Calculations on the recoil ejection of AlF from the surface of initially clean Al(100) surface with F at a coverage of 12.6 × 10¹⁴ cm⁻² (kick along the outward normal to the group AlF as a whole with ligands that it shared with its neighbours, which has 5 Al-F, 2 Al-Al and 1 F-Al bonds to the surface and whose Al lies 1.16 Å below the highest atom, 1.27 nm² cell at 0 K) with PBEsol on r²SCAN geometries (remark: the same calculation in r2SCAN missed its lab check on differences between elements' cohesive energies) yield a ΔE for removal of neutral AlF to infinity (all atoms frozen) of 9.03 eV.
Calculations on the recoil ejection of HfF3 from the surface of (001) face of monoclinic HfO2, reconstructed while bare and then modified by replacing O with 2 F at 2.8 per nm² (kick along the outward normal to the entire HfF3 group with the ligands it shares with neighbours, 4 Hf–O and 3 F–Hf surface bonds, Hf 1.60 Å beneath the top atom, cell area 1.06 nm², 0 K) with PBEsol on r²SCAN geometries (remark: not checked against measurements) yield a ΔE for removal of neutral HfF3 to infinity (all atoms frozen) of 15.55 eV.